First-principles data

PO2 (Cm)
functional: r²SCAN
V/N: 12.8 Å³/atom

MgCuP (Pnma)
functional: r²SCAN+rVV10
V/N: 14.6 Å³/atom

LiNiMnF6 (P4_2nm)
functional: r²SCAN+U
V/N: 11.0 Å³/atom

Rb3ZnF5 (P4/mmm)
functional: r²SCAN
V/N: 18.0 Å³/atom

Cs4KGdTe4 (I222)
functional: GGA-PBE
V/N: 54.9 Å³/atom

Ag2Mn3O8 (C2/m)
functional: GGA-PBE
V/N: 11.6 Å³/atom

BaPd2Si2 (I4/mmm)
functional: GGA-PBE
V/N: 21.7 Å³/atom

PSI3 (P2_1/m)
functional: optB86b-vdW
V/N: 39.2 Å³/atom